Calculated properties

crystal & space group & case & method & remark & ionization potential [eV] \\
\hline
C$_2$N$_2$H$_5$Cl & Cmc2$_1$ & atomically thin sheet, thickness of 3 layers & TASK & doubtful & 7.89 \\
Be$_2$MgN$_2$(10$\bar{1}$1) surface & P$\bar{3}$m1 & film thickness 13.6 Å & PBEsol+D3 & - & 4.18 \\
Zn$_3$S$_2$Se(11$\bar{2}$0) surface & P3m1 & film thickness 3.9 Å & DFT-r2SCAN & - & 6.24 \\
ScYO$_3$(001) surface & Pnma & film thickness 5.4 Å & DFT-HSE06 & - & 6.71 \\
orthorhombic SiAs$_2$ & - & atomically thin sheet, thickness of 3 layers & r2SCAN+D4 & - & 5.32 \\
ZnAs$_2$(001) surface & P4$_3$2$_1$2 & film thickness 14.5 Å & HSEsol & - & 5.18 \\
Sn$_3$Pb$_3$SeTe$_5$(110) surface & P2/m & film thickness 7.7 Å & DFT (LDA) & - & 4.98 \\
ZnSrBaP2(100) & Cmc2_1 & 6.4 Å film & DFT-PBEsol & - & 3.63 \\
Rb$_2$GeClBr$_3$(100) surface & Immm & film thickness 7.8 Å & DFT-HSE06 & - & 5.19 \\
In2GaAl2Sb5 & I-4m2 & (100) surface, 8.9 Å film & DFT-HSE06 & - & 4.98 \\
PbFCl-type YSF(100) surface & - & film thickness 3.7 Å & DFT-PBEsol & - & 6.47 \\
ordered RbCl$_{0.8}$I$_{0.2}$(100) surface & C2/m & film thickness 6.8 Å & DFT-r2SCAN & - & 5.19 \\